r2SCAN+rVV10 gives SnYLa3Se3 (Pm-3m) a theoretical energy band gap of 0.00 eV.
r2SCAN with independent particles and G0W0's gap, at 589 nm predicts that MoSnO3F2 (P1) (gap: G0W0, wavelength: 589, thickness: 500) has an index of refraction at λ = 589 nm (if hν is below the direct bandgap) of 2.04 and an optical birefringence at λ = 589 nm (provided ħω is below the direct bandgap) of 0.234.
r2SCAN+rVV10 predicts that ZrAl3ZnN5 (R3m) has a theoretical EP at the smallest direct gap of 0.00 eV.
r²SCAN predicts that Na2Pd2O3 (Imm2) has a magnetic moment per atom of 0.00 μB/atom.
r2SCAN+rVV10 predicts that perovskite barium zirconium trisulfide (Pnma) (remark: without LO-TO splitting) has a highest-frequency Γ mode without LO–TO splitting of 429 cm⁻¹.
r2SCAN+rVV10 gives InTeBr (P21/c) a theoretical energy band gap of 2.08 eV.
r²SCAN gives InSnSeCl (Pmn21) a CBM effective mass of 0.22 mₑ.
r²SCAN gives LiAl3CO3 (Cmc21) an electron density-of-states effective mass of 0.39 mₑ, a lightest principal electron mass of 0.39 mₑ, a largest principal value of the conduction-band effective mass tensor of 0.41 mₑ, a vertical energy gap from the conduction band edge to the next band up of 1.72 eV, a hole density-of-states effective mass of 5.85 mₑ and a lowest hole effective mass in any crystal direction of 2.04 mₑ.
r²SCAN gives Zn3Sr3Sb4 (I-43d) a crystal density of 5.87 g/cm³, a signed distance to the hull of all other phases (positive above) of 68 meV per atom and a cohesive energy Ec of 2.75 eV per atom.
time-dependent LDA predicts that LiCsCl2 (P4/nmm) has a main EELS peak energy (TDDFT) of 21.3 eV.
r2SCAN+rVV10 gives Al2TeO6 (P-31m) an atomic volume of 9.2 Å³/atom.
anisotropic Eliashberg theory in PBEsol predicts that TlIn2Bi2 (P-3m1) has a superconducting transition temperature from anisotropic Eliashberg theory of 1.3 K.